Calculated properties

compound & symmetry & case & theory & remark & result \\
\hline
rhombohedral InTlF6 & R-3 & - & LDA & doubtful: it relaxed to a cell whose proportions differ from the given one's by over 8% & conduction-band effective mass 0.46 mₑ \\
trigonal InGa4AlN6 & P3 & under uniaxial strain of -1.5% in the [0001] direction, other dimensions fixed & GFN1-xTB (tight binding) & - & energy relative to the unstrained structure 1.762 meV per atom; axial stress under uniaxial loading (tensile positive) -2.905 GPa \\
rhombohedral Ba2SnI6 & R-3m & - & r2SCAN & - & calculated energy gap 1.81 eV \\
tetragonal Mn5P3 & I4/mcm & - & r2SCAN & - & density 6.191 g cm⁻³; mean nearest-neighbor separation 2.375 Å; unit cell dimension a 5.866 Å; lattice parameter c 11.46 Å; mean first-shell distance at the P site 2.491 Å \\